Calculated properties

1. a-HfO$_2$/a-InGaZnO$_4$ stack, O vacancy (charge 0; 1.9 Å into the amorphous HfO2 from the interface; nearest its centre are O at 1.0 Å, Hf at 2.3 Å and Hf at 2.3 Å) in a stack: PBEsol on HSE06 geometries (remark: atoms' shifts narrowly missed their lab check; one small model of the interface; includes a wider rearrangement of the stack; atoms move off their sites; the carrier is trapped on other atoms nearby) initial-state O 1s binding energy shift due to the defect, for a single atom 1.0 Å from the defect centre -0.09 eV, initial-state ΔBE(Hf 4f) due to the defect (single atom, lower ΔBE of 2 site types 2.3 Å from defect center) -0.31 eV, initial-state Hf 4f core-level shift (CLS) in binding energy due to the defect for a single atom at 2.3 Å from its centre (higher in value of 2 inequivalent sites there) -0.16 eV, initial-state O 1s binding energy shift due to the defect, for a single atom 2.5 Å from the defect centre 0.43 eV, initial-state Hf 4f binding energy shift due to the defect, for a single atom 2.5 Å from the defect centre 0.48 eV, initial-state O 1s binding energy shift due to the defect, for a single atom 2.8 Å from the defect centre -0.11 eV
2. F_O in amorphous In-Ga-Zn-O (In:Ga:Zn = 10:1:1), at an O site with original bond lengths of 1.86 and 1.87 Å (Ga–O) and 1.97 Å (Zn–O): HISS (remark: a learned potential made the glass; not checked against measurements; one site in one model; includes a lasting rearrangement of the glass) Fermi level, counted upwards from the conduction band minimum, at which the ion takes two electrons and parts into a neutral O vacancy and a distant ion (charge +1) 1.26 eV
3. clean Ta(110) surface, surface Ta atom (bonded to H and 10 Ta; level with the adsorbate-free surface's top heavy atom; one of 2 alike) beside reacted SiH2Cl2 (split into SiH (on Ta), H (on Ta) and 2 × Cl (on Ta)), adsorbate coverage of 0.81 per nm²: PBEsol ΔSCF on r²SCAN+rVV10 geometries (remark: its lab check passed, but had no case like this; other products may be lower) BE(Ta 4f7/2) relative to the Fermi edge with single-line experimental calibration 21.84 eV, Ta 4f7/2 CLS relative to the substrate component 0.27 eV
4. Si2N2O in Cmc21, Al on Si's site next to Al on Si's site, charge +1, spin 3/2, about C1 symmetry, nucleus: O with 2 Si at 1.61 to 1.65 Å, 4.16 Å from the atom with the most spin: HSE06 ¹⁷O A-tensor eigenvalue of smallest magnitude -2.05 MHz, principal component of A(¹⁷O) with the second-largest magnitude -2.09 MHz, principal component of A(¹⁷O) with the largest absolute value -7.81 MHz, core-polarisation term of the isotropic ¹⁷O HFCC 1.45 MHz
5. anatase TiO2 (I41/amd) with Sb on 6.25% of the Ti sites (1.8×10²¹ cm⁻³), periodic array of neutral dopants, at the undoped r2SCAN lattice, no spin-orbit coupling: r²SCAN (remark: the same calculation in HSE06 missed its lab check) m*$_{opt}$ (electrons) 1.14 m_0, plasma energy E$_p$ without background dielectric screening 1.49 eV
6. reaction Ru(cymene)(tmm)* → Ru(CH2C(CH)CH2)(cymene)* + H* on Ru(0001) precovered with 3.8 NH per nm², 1.59 nm² cell, cymene: p-cymene, tmm: trimethylenemethane: RPBE//rev-vdW-DF2 (remark: any barrier to entering the layer is left out; the top lies below the separated reactants or products) E$_{TS}$ − E(gas-phase reactant) 1.69 eV
7. gaseous THF, name: tetrahydrofuran: binary-encounter-Bethe (BEB) theory on G0W0 levels//ωB97X-D3(BJ) (remark: not checked against measurements) total electron ionization cross section at 70 eV 12.6 Å², total electron ionization cross section at 100 eV 12.4 Å², total electron ionization cross section at 200 eV 9.98 Å², total electron ionization cross section at 500 eV 5.92 Å², total electron ionization cross section at 1000 eV 3.61 Å²
8. substrate-free ZrO$_2$ film 6 cation layers thick, cut parallel to the ($\bar{1}$11) plane of the monoclinic P21/c crystal, with 2 H2O taken up on each face, doped with 1 Si for Zr per 44 Å² cell, dopants in the middle layers: r²SCAN+rVV10 (remark: not checked against measurements) energy to dissolve Si, consuming low cristobalite and producing monoclinic ZrO$_2$ 2.063 eV per Si
9. NH$_2$ on the bare surface of amorphous Al$_2$O$_3$, adsorbed as the whole molecule, 0.90 per square nanometre: r²SCAN+rVV10 (remark: one small patch, and a learned potential made the glass) adsorbate net charge from Bader analysis -0.27 e, VL shift upon adsorption -0.80 eV, unsigned net spin moment of the adsorbate by Hirshfeld population analysis 0.62 μB
10. tin-doped tetragonal-phase ZrO$_2$ (P42/nmc), doping level 6.25% of cation sites, 0% biaxial strain relative to the polar phase's (001) plane, lowest-energy orientation for this phase, one Zr$_{30}$Sn$_2$O$_{64}$ SQS cell: r²SCAN+rVV10 ECN of Sn 5.4, mean bond length of tin atoms 2.056 Å, ECN of Zr 6.4, mean bond length of zirconium atoms 2.144 Å, ECN of O 3.1, mean bond length of oxygen atoms 2.138 Å
11. silicon (100) (clean p(2×2) buckled-dimer starting surface, added chlorine coverage 10.2 nm⁻²), one impact of a neutral 35 eV Ar atom, impinging along the normal, aimed 0.1 Å from the highest Si, with the line 1.85 Å from an Cl atom 1.0 Å over the top and 0.10 Å from an Si atom in the top level, surface at 0 K, at maximum projectile force: r²SCAN+rVV10 on r²SCAN geometries (remark: not checked against measurements; one trajectory, not a mean) E$_{pot}$ − E$_{pot}$(slab at rest, projectile at ∞) 20.51 eV
12. adsorbate-free MgO(100), one impact of a neutral 50 eV Ar atom, incident along the normal, on a line that passes 1.09 Å from O at the top and 1.11 Å from Mg at the top, slab at 0 K, at the moment of the greatest force on the projectile: PBEsol on r²SCAN geometries (remark: not checked against measurements; one trajectory, not a mean) E$_{pot}$ − E$_{pot}$(slab at rest, projectile at ∞) 18.46 eV
13. exit-channel complex of the gas-phase protolysis Sb(N(CH$_3$)$_2$)3 + N$_2$H$_4$ ⟶ Sb(N(CH$_3$)$_2$)2(NH$_2$NH) + HN(CH$_3$)$_2$, calculated as a singlet: r²SCAN-D4//ωB97X-D3(BJ) (remark: not checked against measurements) ΔH_298 with respect to the isolated reactants -28.2 kJ/mol
14. B3 AlAs, Cu$_{\mathrm{Al}}$ defect, most favourable atomic arrangement for each defect charge: HSE06 (remark: not checked against measurements) algebraically smallest eigenvalue of P$_{ij}$, the elastic dipole tensor, in the -1 charge state with E$_F$ at the valence-band edge (positive if the crystal expands) -4.5 eV, intermediate principal value of the elastic dipole tensor (positive = expansive) for charge state -1, Fermi level at the VBM 0.3 eV, elastic dipole tensor, max. principal value (q = -1, E$_F$ at VBM, > 0 for expansion) 0.3 eV
15. aqueous [La(C4H3O6)(H2O)6], tricapped trigonal prismatic, singlet, ligand bound by 1 alcohol O, 1 alcohol OH and 1 carboxyl O, protonated at coordinated alcohol O; ligand, in any protonation state: L-tartrate: ωB97M-V/SMD//B3LYP-D4 with 12 explicit outer waters net intrinsic atomic orbital charge of the outer-sphere water molecules 0.00 e
16. bare Ni(111) surface, ordered monolayer of the phosphonic acid C11H25O4P (R-PO(OH)2 → RPO3H* + ½ H2, R = 11-hydroxyundecyl), Γ = 3.21 molecules nm⁻², 1/cell: rev-vdW-DF2 (remark: not checked against measurements) grafting energy per molecule from the vapour onto the ungrafted surface (favourable when negative) -2.38 eV, ΔE$_{rxn}$ per unit area (vs uncoated surface + gas, negative if exothermic) -7.6 eV/nm², surface work function prior to functionalisation 5.38 eV
17. bare (010)-oriented β-Ga$_2$O$_3$ surface, F atom (in C4F5; bonded to C; F-C 1.30 Å) of reacted hexafluorobutadiene (split into F (on Ga) and C4F5 (on Ga and O)), adsorbate coverage of 0.73 per nm²: HSE06 ΔSCF on r²SCAN+rVV10 geometries (remark: not checked against measurements; the surface is metastable, as it has a lower form; other products may be lower) F 1s core-level shift vs. gas-phase C$_4$F$_6$ (F bonded to C, F–C bond length 1.31 Å) -1.46 eV
18. diamond-cubic Ge, (N$_{\mathrm{Ge}}$ + Si$_{\mathrm{Ge}}$) complex, at the measured lattice, charge +1, atom: Si with 1 N at 1.91 Å and 3 Ge at 2.47 Å, part of the defect: HSE06 ΔSCF on r²SCAN geometries (remark: such values missed their lab check; one k-point can split like atoms by about 0.3 eV; the frozen core may make Si's shifts 10 to 20% too large) Si 2p core-level binding energy shift relative to substitutional Si on the Ge site in charge state 0 1.08 eV
19. cristobalite-like GeSe$_2$ in I$\bar{4}$2d, Mo$_{\mathrm{i}}$ defect: HSE06 (remark: a lower state may be missing; this method missed its lab check on levels) zero-phonon line energy E$_{ZPL}$ for capture of an electron by the defect with charge +2 1.24 eV, relaxation energy for electron capture in charge state +2 0.18 eV, average phonon energy ⟨ħω⟩ for electron trapping at a defect of charge +2 21 meV, lower bound on the Huang–Rhys factor S for electron capture in charge state +2 8.9, classical energy barrier to non-radiative electron capture by the defect in charge state +2 1.54 eV, peak photon energy emitted if electron capture by the +2 charge state is radiative 1.06 eV
20. a-GaZnO (Ga:Zn = 1:1), O atom (bonded to 2 Ga and 1 Zn; 3.96 Å from the defect) at interstitial H (charge -1; as H on metal; nearest metals Zn at 1.7 Å, Zn at 1.7 Å, Ga at 3.1 Å, Ga at 3.2 Å and Ga at 3.4 Å): HSE06 on r²SCAN geometries (remark: such values missed their lab check; a learned potential made the glass; usually not the lowest form at this charge; the sign means little, as η is near 1) electric quadrupole coupling constant C_Q of the O-17 nucleus -4.43 MHz
21. Ge DB backed by three Ge atoms near the Ge(001)/GeO$_2$ interface, 1.5 Å into the Ge from interface 2, total charge 0, reaction: Ge• + H2O → Ge-OH + H: r²SCAN+rVV10 (remark: one path at one site in one model; more than one step, with one saddle converged; not checked against measurements) transition-state energy relative to the isolated neutral dangling bond and gas-phase H$_2$O 1.22 eV
22. RhSi in Pnma, Hf on Rh's site: RPBE on r²SCAN geometries (remark: not checked against measurements; may not be converged with the cell's size) dissolution energy of Hf with elemental bulk Hf and Rh as reference states 1.46 eV
23. α-quartz O$_2$Si, (F$_{\mathrm{O}}$ + Sn$_{\mathrm{Si}}$) complex, μ$_{tot}$(q = 0) = 1 μB, μ$_{tot}$(q = -1) = 0 μB, q = -1 in a metastable atomic configuration: HSE06 (remark: it has rearranged away from the named sites; such barriers missed their lab check, and real ones can be far lower) height of the crossing point above the initial-state minimum in the configuration coordinate diagram, electron capture at q = 0 1.17 eV, Marcus activation energy for electron capture by the defect in charge state 0 0.68 eV, activation barrier for capture of a hole at charge -1, Marcus model 1.97 eV
24. amorphous In-Ga-Zn oxide (In:Ga:Zn = 2:3:1), O atom (bonded to 1 In and 2 Ga; 3.37 Å from the defect) at interstitial H (charge +1; as a hydroxyl; nearest metals Ga at 2.6 Å, Ga at 2.6 Å, In at 2.7 Å, Zn at 2.8 Å and Ga at 2.8 Å): HSE06 on r²SCAN geometries (remark: such values missed their lab check; a learned potential made the glass; includes a lasting rearrangement of the glass) electric quadrupole coupling constant C_Q of the O-17 nucleus 5.27 MHz
25. hydroxylated monoclinic HfO$_2$ ($\bar{1}$11) facet with 2.3 terminal OH and 2.3 μ-OH groups per nm², C atom (in C8H20N2OTa; bonded to 2 H, N and C; one of 2 alike) of the adsorbed product of the step O-Ta(NtBu)(NEt2)2* + H2O → O-Ta(NtBu)(NEt2)(OH)* + HNEt2 (earlier: Ta(NtBu)(NEt2)3 binds at O-H and loses NEt2 as HNEt2), adsorbate coverage of 0.76 per nm²: HSE06 ΔSCF on r²SCAN+rVV10 geometries (remark: its lab check passed, but had no case like this; the product may have lower forms) binding energy E$_b$ of the carbon 1s level with respect to the vacuum level of the surface without adsorbates (calibrated to one measured line) 291.05 eV
26. hexagonal Co in P6$_3$/mmc, unsupported (10$\bar{1}$0) film with a thickness of 2.98 nm, made, atomic layers: 28, termination: Co (both surfaces), as-cut outer layer spacing: 0.71 Å: r²SCAN on rescaled PBEsol geometries (remark: not checked against measurements) E − E$_{bulk}$ per atom at 0 K 0.103 eV atom⁻¹, excess energy per unit nominal surface area at 0 K 2.34 J/m^2
27. OsAl in Pm-3m, Re migration by the vacancy mechanism, starting from Re on Os's site and a vacancy of Os, whose lowest pair has Re moved to Al's site: PBEsol on r²SCAN geometries (remark: the same calculation in r2SCAN missed its lab check; an upper bound) extrinsic diffusion activation energy (fixed vacancy concentration) 2.91 eV
28. short-circuited ZrN(111)/Al$_{0.75}$Y$_{0.25}$N(0001)/ZrN(111) capacitor with a wurtzite film and N-terminated electrodes, single-domain film 8 cation planes thick, less abundant cation ordered in zigzag chains, ZrN in the rock-salt structure strained to match the film: LDA on r²SCAN+rVV10 geometries (remark: the same calculation in r2SCAN+rVV10 missed its lab check; an electrode reconstructed; an interface reacted; includes any change in the interface's bonding) n-type Schottky barrier for P away from the electrode relative to P toward it 0.75 eV
29. a-GaZnO (Ga:Zn = 5:1), Ga atom (with a share of the trapped electrons; neighbours O at 1.86 and 1.98 Å; H at 1.63 Å; nearest metal Ga at 2.56 Å; 1.62 Å from the defect) at an O vacancy with one H 2.9 Å away (charge -1; as H on metal; the missing O was bonded to 3 Ga; the metals nearest to the vacant site are Ga at 1.5 Å, Ga at 1.6 Å, Ga at 2.1 Å, Ga at 3.1 Å and Ga at 3.5 Å): r²SCAN (remark: such values missed their lab check; a learned potential made the glass; metals trap two of the electrons) ⁷¹Ga quadrupolar coupling constant C_Q 21.3 MHz, quadrupolar asymmetry 0.41
30. cubic Al$_3$Li in Pm$\bar{3}$m, added Al atom, on a Li site, having kicked out the Li atom: LAK + defect scattering theory (remark: not checked against measurements; less reliable, as a host atom has left its site) residual resistivity increase per at.% of defects, dilute limit 4.53 μΩ cm per at.%
31. ordered Hf$_{0.5}$Zr$_{0.5}$O$_2$ in Pc, (W$_{\mathrm{Hf}}$ + O$_{\mathrm{i}}$) complex, polar orthorhombic phase, Hf and Zr in alternate (001) planes, charge -1, spin 1/2, about C1 symmetry, nucleus: Zr with 7 O at 2.05 to 2.28 Å, 3.48 Å from the atom with the most spin: HSE06 integrated spin magnetization in the atom's Voronoi volume 0.009 electrons, integrated s spin density inside the atomic PAW sphere 0.003 electrons, d-projected spin magnetization within the atom's PAW sphere 0.006 electrons
32. SiH$_2$Cl adsorbate on Co/Si-terminated CoSi(100) with a preadsorbed iPr-amd density of 1.3 nm⁻², 1.56 nm² cell, iPr-amd: N,N'-diisopropylacetamidinate: r²SCAN+rVV10//rev-vdW-DF2 (remark: the same calculation in rev-vdW-DF2 missed its lab check on clean surfaces; the slab's lower magnetic state isn't used) E$_{form}$ (ref. SiH$_4$(g), HCl(g), H$_2$(g)) -2.75 eV